PET-OMat-S (machine-learned potential) gives Ag replacing Co (Ag_Co) in cobalt nickel sulfide CoNi2S4 (space group I41/amd, #141) (substitution level 1/4) a substitution energy of 1.1 eV. TPSS predicts that Zn substituting for B in BAl3P2As2 (space group P3m1) (1 in 4) (remark: doubtful: it includes the strain energy of another functional's geometry) has a substitution energy of -0.8 eV. DFT (PBE) gives P substituting for Se in Cu2ZnSnSe4 (space group I-42m) (1 in 16) (remark: doubtful: it includes the strain energy of another functional's geometry) a substitution energy of 0.8 eV. rVV10 predicts that P replacing Se (P_Se) (site 1 of 2) in ordered MoS0.5SeTe0.5 (space group P3m1, #156) (substitution level 1/8) (remark: doubtful: it includes the strain energy of another functional's geometry) has a substitution energy of 1.0 eV. PET-OMAD-S (machine-learned potential) predicts that Ti replacing Zr (Ti_Zr) (site 1 of 2) in HfZr2S2Se2Te2 (space group C2, #5) (substitution level 1/6) (remark: doubtful: it includes the strain energy of another functional's geometry) has a substitution energy of 0.7 eV. SevenNet-0+D3(BJ) (machine-learned potential) gives B replacing Si (B_Si) in SiO2 (space group I41/amd, #141) (substitution level 1/10) a substitution energy of 4.0 eV. PET-OMat-S (machine-learned potential) gives Pb replacing Hf (Pb_Hf) in HfSiS (space group P4/nmm, #129) ((001)-oriented, in-plane biaxial strain of -1%, 1 of 8 sites doped) a substitution energy of 5.1 eV. PET-OMAD-S (machine-learned potential) predicts that Bi replacing Nb (Bi_Nb) (next to 6 S) in NbSSe (space group P-6m2, #187) (substitution level 1/8) (remark: doubtful: it includes the strain energy of another functional's geometry) has a substitution energy of 4.3 eV. DFT (PBE) predicts that Ni substituting for Au in Au (space group Fm-3m) (1 in 27) has a substitution energy of 0.2 eV. rev-vdW-DF2 predicts that As replacing Se (As_Se) in 2H-WSe2 (substitution level 1/16) has a substitution energy of 1.5 eV. DFT (PBE) predicts that Ag replacing Cu (Ag_Cu) in MgCu2 Laves phase (substitution level 1/16) has a substitution energy of 0.2 eV. PET-MAD-S 1.6 (machine-learned potential) predicts that Si replacing Ge (Si_Ge) in BeGeAs2 (space group R3m, #160) (substitution level 1/7) has a substitution energy of -0.2 eV. PET-OMat-S (machine-learned potential) predicts that P replacing Sn (P_Sn) (site 2 of 2) in Ge2Sn (space group P3m1, #156) (substitution level 1/8) has a substitution energy of 0.3 eV. DFT (PBE) gives Sn replacing Ga (Sn_Ga) (6-fold site) in gallium telluride Ga3Te4 (space group I41/amd, #141) (substitution level 1/12) a substitution energy of 0.1 eV. MS2 predicts that O replacing N (O_N) in Ga2NP (space group P-4m2, #115) (substitution level 1/8) (remark: doubtful: it includes the strain energy of another functional's geometry) has a substitution energy of -2.1 eV. DFT (PBE) gives Ag substituting for Zn in TiZnGa2 (space group P4/mmm) (1 in 8) a substitution energy of 0.2 eV. r2SCAN+SOC predicts that vanadium replacing Ti in titanium tantalum carbide TiTaC2 (space group Pmmn, #59) (substitution level 1/8) (remark: doubtful: it includes the strain energy of another functional's geometry) has a substitution energy of 1.3 eV. DFT (PBEsol) gives Li replacing Mg (Li_Mg) in Mg-Sc compound Mg2Sc (space group P63/mmc, #194) (substitution level 1/16) a substitution energy of 0.2 eV. PBE+D3 predicts that Cl replacing S (Cl_S) (site 1 of 2) in SnSSe (space group P3m1, #156) (substitution level 1/8) (remark: doubtful: it includes the strain energy of another functional's geometry) has a substitution energy of -0.5 eV. DFT (PBEsol) predicts that As replacing Bi (As_Bi) in NiAs-type NiBi (substitution level 1/16) has a substitution energy of -0.2 eV. DFT-LDA predicts that Cl substituting for S (site 2 of 2) in 4H-SnS2 (space group P63mc) (1 in 16) (remark: doubtful: it includes the strain energy of another functional's geometry) has a substitution energy of -0.4 eV. DFT (PBEsol) predicts that As replacing Si (As_Si) (next to 4 Si) in GeSi2 (space group P3m1, #156) (substitution level 1/36) has a substitution energy of 0.4 eV. DFT (PBE) gives P substituting for O (site 3 of 3) in GeSn3O8 (space group Immm) (1 in 16) a substitution energy of 5.6 eV. PBE+D3(BJ) predicts that P replacing Se (P_Se) (site 1 of 4) in SnPtS2Se2 (space group P3m1, #156) (substitution level 1/12) (remark: doubtful) has a substitution energy of 0.6 eV. r2SCAN meta-GGA gives Nb replacing Ta (Nb_Ta) in Ta2O2F3 (space group C2/c, #15) (substitution level 1/8) (remark: doubtful: it includes the strain energy of another functional's geometry) a substitution energy of -0.4 eV. LAK predicts that Ga replacing Pd (Ga_Pd) in Pd-Au compound PdAu (space group P4/nmm, #129) (substitution level 1/16) (remark: doubtful: it includes the strain energy of another functional's geometry) has a substitution energy of -1.4 eV. DFT (PBEsol) predicts that S replacing As (S_As) (next to 4 Al) in indium gallium aluminum arsenide InGaAl4As6 (space group P2, #3) (substitution level 1/12) has a substitution energy of 0.1 eV. PBE+D3 gives Ga replacing Sn (Ga_Sn) in SnSi2O6 (space group C2, #5) (substitution level 1/4) (remark: doubtful: it includes the strain energy of another functional's geometry) a substitution energy of 0.6 eV. r2SCAN+SOC predicts that Te replacing S (Te_S) in lautite (CuAsS) (substitution level 1/8) (remark: doubtful: it includes the strain energy of another functional's geometry) has a substitution energy of 0.8 eV. PBE+D3(BJ) gives Al replacing Zr (Al_Zr) in ZrNbS3Te (space group P3m1, #156) (substitution level 1/4) a substitution energy of 1.0 eV. DFT (PBEsol) predicts that Pd replacing Au (Pd_Au) in strontium gold silicide SrAuSi3 (space group I4mm, #107) (substitution level 1/5) has a substitution energy of -0.8 eV. DFT (PBEsol) predicts that N replacing C (N_C) in potassium platinum carbide K2PtC2 (space group P-3m1, #164) (substitution level 1/12) has a substitution energy of -1.0 eV.